Relaxed structures from a DFT study of these cases:
- an O vacancy with added N near the interface of nitrided SiO2 on the polar faces of 4H-SiC
- an O vacancy near the interface of nitrided SiO2 on the polar faces of 4H-SiC

They can include metastable forms and reference structures, such as a clean host or a free molecule. Learned potentials proposed many of the starting structures, and made any amorphous part.

A periodic cell (C83H3N14O61Si122, charge -1), relaxed in HSE06:
283
Lattice="11.0972 0 0 -0.4268 11.089 0 -0.4669 -0.38 26.8402" pbc="T T T"
C 7.991 0.703 0.56
C 2.034 2.063 0.728
C 3.29 7.293 0.702
C 0.206 7.945 0.689
C 10.133 2.939 0.818
C 6.338 6.519 0.763
N 5.009 1.379 0.945
C 1.217 5.061 0.882
N 8.375 8.788 0.907
N 5.408 9.568 0.889
N 10.547 10.971 0.916
N 7.097 3.61 0.991
N 4.197 4.286 0.993
N 9.25 5.825 1.025
N 2.453 10.251 0.961
Si 9.732 1.134 1.328
Si 5.028 7.856 1.304
Si 1.994 8.551 1.346
Si 10.048 9.288 1.313
Si 7.106 10.009 1.276
Si 1.58 0.326 1.378
Si 6.685 1.904 1.37
Si 3.763 2.591 1.384
Si 0.769 3.333 1.443
Si 2.948 5.519 1.444
Si 8.048 7.078 1.42
Si 4.142 10.76 1.385
Si 8.778 4.137 1.451
Si 5.845 4.78 1.455
Si -0.159 6.251 1.483
C 9.685 1.136 3.226
C 4.994 7.776 3.212
C 1.993 8.499 3.239
C 10.128 9.241 3.22
C 7.131 10.033 3.198
C 1.58 0.382 3.262
C 6.713 1.859 3.255
C 3.715 2.594 3.273
C 0.749 3.336 3.305
C 8.833 4.09 3.312
C 5.858 4.832 3.315
C 2.884 5.568 3.307
C -0.118 6.291 3.329
C 7.979 7.06 3.29
C 4.144 10.736 3.265
Si 6.278 0.144 3.893
Si 3.289 0.873 3.906
Si 0.302 1.607 3.898
Si 8.409 2.355 3.903
Si 5.429 3.093 3.912
Si 2.456 3.833 3.926
Si 10.549 4.564 3.934
Si 7.558 5.332 3.935
Si 4.585 6.067 3.919
Si 1.592 6.79 3.92
Si 9.69 7.541 3.917
Si 6.7 8.302 3.873
Si 3.71 9.009 3.877
Si 0.724 9.741 3.885
Si 8.84 10.489 3.858
C 6.277 0.142 5.786
C 3.291 0.878 5.792
C 0.302 1.611 5.782
C 8.413 2.355 5.788
C 5.434 3.098 5.793
C 2.449 3.839 5.802
C 10.55 4.573 5.806
C 7.558 5.33 5.808
C 4.582 6.068 5.799
C 1.589 6.796 5.803
C 9.688 7.542 5.796
C 6.695 8.288 5.774
C 3.711 9.008 5.778
C 0.728 9.74 5.776
C 8.837 10.483 5.757
Si 1.583 0.374 6.404
Si 9.691 1.114 6.4
Si 6.708 1.864 6.423
Si 3.729 2.605 6.418
Si 0.737 3.34 6.415
Si 8.834 4.089 6.412
Si 5.853 4.829 6.429
Si 2.877 5.568 6.422
Si -0.127 6.309 6.415
Si 7.979 7.055 6.425
Si 4.995 7.789 6.425
Si 2.009 8.518 6.429
Si 10.118 9.263 6.417
Si 7.13 10.004 6.413
Si 4.142 10.734 6.42
C 1.585 0.371 8.276
C 9.691 1.11 8.27
C 6.707 1.869 8.303
C 3.734 2.61 8.288
C 0.738 3.343 8.287
C 8.828 4.096 8.276
C 5.848 4.828 8.309
C 2.879 5.569 8.294
C -0.132 6.317 8.284
C 7.981 7.053 8.309
C 4.993 7.785 8.309
C 2.007 8.518 8.32
C 10.12 9.267 8.302
C 7.127 10.002 8.299
C 4.14 10.733 8.308
Si -0.115 -0.098 8.938
Si 7.987 0.637 8.938
Si 4.999 1.373 8.943
Si 2.036 2.085 8.889
Si 10.093 2.844 8.867
Si 7.132 3.6 8.94
Si 1.164 5.103 8.891
Si 9.269 5.813 8.933
Si 6.273 6.554 8.948
Si 8.413 8.781 8.942
Si 4.145 4.334 8.953
Si 3.289 7.287 8.961
Si 0.292 8.029 8.955
Si 5.421 9.503 8.95
Si 2.431 10.243 8.959
C 2.046 2.075 10.741
C 10.085 2.844 10.705
C 1.166 5.118 10.745
C -0.108 -0.088 10.83
C 7.988 0.644 10.823
C 4.993 1.375 10.826
C 7.139 3.608 10.822
C 9.273 5.813 10.822
C 6.275 6.554 10.836
C 8.414 8.791 10.826
C 5.414 9.493 10.842
C 4.147 4.337 10.853
C 3.28 7.279 10.86
C 0.279 8.027 10.855
C 2.424 10.239 10.862
Si 0.73 3.342 11.141
Si 9.708 1.154 11.445
Si 8.867 4.074 11.44
Si 7.992 7.059 11.433
Si 1.587 0.405 11.507
Si 6.703 1.885 11.451
Si 3.705 2.606 11.463
Si 5.867 4.828 11.481
Si 2.844 5.548 11.492
Si -0.122 6.285 11.489
Si 4.987 7.761 11.496
Si 1.984 8.506 11.487
Si 10.117 9.293 11.477
Si 7.12 10.014 11.457
Si 4.143 10.738 11.466
C 0.734 3.338 12.861
C 9.729 1.183 13.316
C 6.685 1.901 13.298
C 8.907 4.072 13.325
C 7.998 7.072 13.29
C 7.109 10.025 13.33
C 4.141 10.723 13.347
C 3.686 2.621 13.362
C 5.905 4.84 13.388
C 2.825 5.511 13.423
C -0.128 6.264 13.435
C 4.968 7.732 13.412
C 1.967 8.496 13.367
C 10.109 9.324 13.377
C 1.591 0.429 13.485
Si 0.339 1.85 13.888
Si 2.207 3.74 13.88
Si -0.385 4.386 13.887
Si 7.672 5.335 13.91
Si 9.675 7.597 13.948
Si 3.685 8.998 13.924
Si 6.267 0.188 13.956
Si 3.336 0.898 14.001
Si 8.419 2.388 14.014
Si 5.43 3.127 13.984
Si 6.704 8.284 13.961
Si 8.8 10.581 13.957
Si 4.554 5.968 14.052
Si 1.565 6.742 14.074
Si 0.711 9.757 14.059
C 0.733 3.312 15.17
H 6.716 8.272 15.44
O 7.944 5.491 15.521
O 3.475 8.949 15.546
O 3.637 0.971 15.622
O 8.551 10.704 15.579
N 6.304 0.412 15.686
N 8.448 2.305 15.653
N 5.33 3.111 15.74
O 4.546 5.684 15.692
N 9.506 7.784 15.662
N 0.726 9.442 15.806
N 1.629 6.811 15.854
Si 7.971 0.834 16.181
Si 5.071 1.459 16.274
H 0.703 3.281 16.256
Si 2.117 8.455 16.278
Si 8.985 6.328 16.417
Si 5.005 4.492 16.721
O 10.358 5.458 16.688
Si -0.633 8.794 16.686
Si 0.602 6.273 17.16
O 6.115 5.177 17.702
O 8.226 6.767 17.749
O 0.028 7.699 17.709
O 7.89 0.708 17.777
O 3.925 3.938 17.849
O 2.571 8.464 17.81
O 9.778 9.693 17.845
O 4.897 1.516 17.895
Si 6.883 6.331 18.515
O 1.148 5.668 18.592
Si 4.001 2.581 18.741
O 5.973 7.655 18.729
O 0.286 0.65 18.847
O 2.517 1.987 18.975
Si 10.012 10.472 19.229
Si 7.624 0.332 19.283
Si 2.46 8.856 19.352
O 6.019 10.306 19.417
O 2.087 10.426 19.421
Si 1.725 0.743 19.583
O 9.011 -0.269 19.831
Si 5.524 8.801 19.777
O 7.447 5.774 19.919
Si 0.676 6.377 20.008
O 3.931 8.731 19.992
O 7.419 1.7 20.131
O 10.141 6.195 20.125
O 1.417 7.837 20.078
O 4.62 2.774 20.219
O -0.363 9.816 20.572
Si 8.805 5.49 20.744
O 8.932 3.865 20.871
O 1.41 0.88 21.184
O 6.176 8.403 21.198
Si 7.92 2.676 21.323
O 1.192 5.669 21.384
Si 5.133 2.593 21.731
Si 0.21 10.684 21.833
O 6.552 3.358 21.887
O 5.44 1.058 22.174
O 8.56 6.11 22.212
O 7.604 10.378 22.183
O 8.637 1.806 22.494
Si 6.598 9.177 22.531
O 10.524 0.036 22.785
O 4.004 3.107 22.755
O 1.266 9.928 22.807
Si 8.966 0.305 23.003
Si 1.295 5.775 22.984
O 5.328 9.807 23.297
O 1.849 4.365 23.511
Si 7.732 6.581 23.491
O 2.334 6.915 23.457
O 7.334 8.131 23.472
Si 5.291 0.235 23.555
O 6.403 5.679 23.688
O -0.087 6.1 23.747
O 3.733 0.218 23.897
Si 3.192 3.655 24.024
Si 2.04 10.362 24.165
O 8.619 0.008 24.576
O 4.582 7.306 24.673
O 6.147 0.873 24.796
O 4.194 4.676 24.777
Si 5.291 5.856 24.833
O 8.647 6.509 24.802
Si 2.99 7.521 24.792
O 2.563 9.052 24.928
O 1.519 0.137 25.14
O 2.642 2.543 25.064
Si 10.135 6.039 25.105
O -0.047 2.159 25.23
O 8.283 2.361 25.366
Si 7.609 0.863 25.523
O 9.993 4.463 25.489
Si 1.432 1.657 25.692
Si 9.742 2.906 25.842
O 2.548 6.717 26.138
O -0.296 7.137 26.135
O 6.1 5.875 26.223
H 0.792 4.685 26.634
